Simulation summary

* B₂CHf₂Zr [P3m1]: PET-OMat-S (machine-learned potential) incompressibility 181 GPa
* CMoNTa₂W [Pm], 1 + 1 superlattice: PET-MAD-S 1.6 (machine-learned potential) incompressibility 272 GPa
* C₂TaV [P-6m2]: SevenNet-l3i5 (machine-learned potential) incompressibility 222 GPa
* AlCuNi [I4mm]: MACE-MPA-0 (machine-learned potential) incompressibility 145 GPa
* CoFe₂Mn₂Ni [P4mm], 1 + 1 superlattice: MEAM (force field) incompressibility 169 GPa
* AsPTa [Pmmn], 2 + 2 superlattice: PET-OMAD-S (machine-learned potential) incompressibility 151 GPa
* Ta2WCo [Fm-3m]: MACE-MPA-0 (machine-learned potential) incompressibility 250 GPa
* ZrTaMo [Cmmm], 1 + 1 superlattice: SevenNet-0 (machine-learned potential) incompressibility 151 GPa
* Ti2CoCu [P4/nmm]: EAM (force field) incompressibility 117 GPa
* GeSi₇Ta₂W₂ [Pm], 2 + 2 superlattice: SevenNet-l3i5 (machine-learned potential) incompressibility 226 GPa
* Al₂As₂In₂PSb [Pmm2], 1 + 1 superlattice: DFT (PBE) incompressibility 56 GPa
* Cd3HgSe2Te2 [P3m1]: Stillinger-Weber (force field) incompressibility 47 GPa
* Cd₂HgSe₂Te₂Zn [Pc], 2 + 2 superlattice: Stillinger-Weber (force field) incompressibility 52 GPa
* ordered In₀.₅Ga₀.₅Sb [P3m1], 1 + 1 superlattice: PET-MAD-S 1.6 (machine-learned potential) incompressibility 44 GPa
* AlGaIn₄N₆ [Pm], 1 + 1 superlattice: PET-OMAD-S+D3(BJ) (machine-learned potential) incompressibility 152 GPa
* AgCuInNi [P4/mmm], 1 + 1 superlattice: DFT (PBE) incompressibility 112 GPa